First-principles data

Li3Ag (Fm-3m) / r2SCAN+rVV10 / calculated band gap 0.0 eV
Ca4Hg3Bi (I4/mmm, No. 139) / r2SCAN meta-GGA / calculated band gap 0.0 eV
KNa2AgO2 (Pnnm) / HSE06 hybrid DFT / calculated band gap 3.2 eV
ilmenite-type lithium metaarsenate / HSE06+D3 / calculated band gap 6.3 eV
MgHfO3 (R3c) / DD-r2SCANH with spin-orbit coupling / calculated band gap 8.2 eV
Y4Pt3Ga (Pm, No. 6) / r2SCAN meta-GGA / calculated band gap 0.0 eV
chalcopyrite copper aluminum disulfide / an optimally tuned hybrid with spin-orbit coupling / calculated band gap 3.5 eV [lab value: band gap = 3.45 eV]
K3SbS4 (potassium thioantimonate) (I-43m, No. 217) / HSE06 hybrid DFT / calculated band gap 3.4 eV
SrCdZn2S4 (I-42m, No. 121) / DD-RSH-CAM with spin-orbit coupling / calculated band gap 3.5 eV
ErPdCu4 (F-43m, No. 216) / r2SCAN meta-GGA (remark: 4f levels left out) / calculated band gap 0.0 eV
Li2Pr2Ge3 (Cmcm, No. 63) / r2SCAN meta-GGA (remark: 4f levels left out) / calculated band gap 0.0 eV
perovskite calcium zirconium sulfide (Pnma, No. 62) / an optimally tuned hybrid with spin-orbit coupling / calculated band gap 2.2 eV
LiYSiO4 (P21/c) / HSE06 hybrid DFT / calculated band gap 7.0 eV
Pr2Ni3Rh (R-3m, No. 166) / r2SCAN meta-GGA (remark: 4f levels left out) / calculated band gap 0.0 eV
Sc2SnO2 (I4/mmm) / r2SCAN+rVV10 / calculated band gap 0.0 eV
Mg2Zn3SeS4 (I-4m2) / HSE06 hybrid DFT / calculated band gap 3.5 eV